With r²SCAN, we obtain for the strontium gold zinc silicide Sr2Au4ZnSi3 (space group P-4m2) a spectral reflectance R(λ) at 450 nm of 58 %, a spectral reflectance R(λ) at 550 nm of 55 %, a spectral reflectance R(λ) at 633 nm of 55 % and a spectral reflectance R(λ) at 650 nm of 54 %.

With r²SCAN, we obtain for the calcium manganese rhodium germanide Ca2MnRh4Ge3 (space group P-4m2) (remark: metallic, and in good metals electrons carry most of the heat) a bulk modulus divided by modulus of rigidity of 2.92, a longitudinal sound velocity v_L of 5.04 km s⁻¹, a transverse elastic wave velocity v_t of 2.44 km s⁻¹, an average sound velocity of 2.75 km s⁻¹, a Debye characteristic temperature of 313 K and a κ_ph,min of 0.81 W/mK.

Calculations on MgRh6Ir (space group Fm-3m) with r²SCAN yield a DOS at E_F with SOC of 0.94 per eV per atom and an E_coh (SOC) of 5.14 eV per atom.

Calculations on Cs2AgCdF6 (space group I4/mmm) with r²SCAN shifted to the HSE06 gap yield a static index of refraction (electronic only) of 1.70, an optical dielectric constant of 2.90, an index of refraction n for 589 nm light of 1.81, a long-wavelength refractive-index anisotropy of 0.160, a birefringence (λ = 589 nm) of 0.253 and a direct absorption onset at α = 1 μm⁻¹ of 2.57 eV.